Task: estimate the PBEsol result for rhombohedral ordered In1.5Al0.5O3 (R3) (+0.75% axial strain in the [1-100] direction).
Answer: theoretical smallest direct gap 1.797 eV

Q: What does rev-vdW-DF2 give for trigonal TiMoSSe3 (P3m1) (lattice fixed to that of TaMoSSe3)?
A: The mean distance to the nearest neighbour is 2.511 Å and the mean distance from the Ti site to its 6 nearest neighbours is 2.542 Å.